formula & symmetry & system & functional & result & experiment \\
\hline
Rb$_2$SO$_2$F$_4$ & I4/mmm, #139 & - & GGA-PBEsol & calculated E$_g$^dir 4.245 eV & - \\
ordered Ga$_{0.5}$Al$_{0.5}$Sb & P2$_1$/m, #11 & - & HSE06 & calculated E$_g$^dir 0.740 eV; harmonic average of the effective mass of holes over crystal directions 0.211 m₀ & - \\
AlBN$_2$ & P$\bar{4}$m2, #115 & at 6 GPa & HSE06 & calculated E$_g$^dir 4.522 eV & - \\
CdSc2S4 & P-42m & - & HSE06 & calculated E$_g$^dir 3.495 eV; harmonic average of the effective mass of holes over crystal directions 1.592 m₀; G$_{VRH}$ 12.08 GPa; modulus of elasticity (Hill average) 32.14 GPa; C$_{11}$ 42.90 GPa; C$_{12}$ 30.54 GPa & CdSc2S4 (spinel, Fd-3m): band gap = 2.3 eV \\